Simulation summary

acetic acid adsorbed on fluorinated rutile GeO2(110), with 5.6 terminal F and 5.6 bridging F per nm² (not dissociated, surface concentration 0.93E14 cm-2) was studied in RPBE-D3//r2SCAN+rVV10 (remark: not checked against measurements; depends on the slab's thickness; at best metastable, as a reacted form is lower in r2SCAN+rVV10), where its adsorption energy, negative when adsorption is favourable equals -0.36 eV.